Calculated properties

When HfTi3Si4 (hafnium titanium silicide) [#47] (+1.5% isotropic strain within the (001) plane) is calculated with DFT-PBEsol, the electronic density of states near the Fermi level (within about 0.2 eV) is 0.570 states/eV per atom, the E(ε) − E(0) is 3.695 meV/atom and the mean in-plane stress σ_∥ (positive = tensile) is 2.741 GPa.